Computed values

Compound & Symmetry & Functional & Result \\
\hline
lanthanum copper oxide (La$_2$CuO$_4$) & Cmce & r2SCAN meta-GGA & minimum Cu–O interatomic distance 1.91 Å; minimum La–O interatomic distance 2.33 Å \\
La4Se3 & R-3m & r2SCAN+rVV10 & minimum La–Se interatomic distance 3.01 Å \\
magnesium zirconium nitride (MgZr$_3$N$_4$) & I4/mmm & r2SCAN meta-GGA & minimum Mg–N interatomic distance 2.24 Å; minimum Zr–N interatomic distance 2.26 Å \\
BiMg2O2(PO4) & Cmcm & r2SCAN meta-GGA & minimum P–O interatomic distance 1.52 Å; minimum Mg–O interatomic distance 1.95 Å; minimum Bi–O interatomic distance 2.21 Å \\
Bi4F15 & R-3c & r2SCAN meta-GGA & minimum Bi–F interatomic distance 2.01 Å \\
Td-IrNbTe$_4$ & Pmn2$_1$ & r2SCAN+rVV10 & minimum Ir–Te interatomic distance 2.65 Å; minimum Nb–Te interatomic distance 2.65 Å \\
lanthanum vanadium oxide (La$_3$VO$_6$) & Cmc2$_1$ & r2SCAN+U & minimum V–O interatomic distance 1.90 Å; minimum La–O interatomic distance 2.34 Å \\
calcium nickel nitride (Ca$_2$NiN$_2$) & I4/mmm & r2SCAN meta-GGA & minimum Ni–N interatomic distance 1.74 Å; minimum Ca–N interatomic distance 2.45 Å \\
SbAs2 & C2/m & r2SCAN+rVV10 & smallest arsenic–arsenic separation d$_{min}$ 2.47 Å; minimum Sb–As interatomic distance 2.73 Å \\
NiNb3S6 & P6322 & r2SCAN meta-GGA & minimum Ni–S interatomic distance 2.40 Å; minimum Nb–S interatomic distance 2.47 Å \\
Bi2FeO6 & P42/mnm & r2SCAN meta-GGA & minimum Fe–O interatomic distance 2.02 Å; minimum Bi–O interatomic distance 2.16 Å \\
scheelite-type MoSrO$_4$ & - & r2SCAN meta-GGA & minimum Mo–O interatomic distance 1.77 Å; minimum Sr–O interatomic distance 2.58 Å \\
beryllium telluride (BeTe) & F$\bar{4}$3m & r2SCAN meta-GGA & minimum Be–Te interatomic distance 2.45 Å \\
palladium platinum telluride (Pd$_3$PtTe$_8$) & C2/m & r2SCAN+rVV10 & minimum Pt–Te interatomic distance 2.69 Å; minimum Pd–Te interatomic distance 2.70 Å \\
La$_4$Ge$_3$S$_{12}$ & R3c & r2SCAN meta-GGA & minimum Ge–S interatomic distance 2.20 Å; minimum La–S interatomic distance 2.90 Å \\
Ca-Cu compound Ca$_3$Cu & Cmcm & r2SCAN+rVV10 & minimum Ca–Cu interatomic distance 2.97 Å \\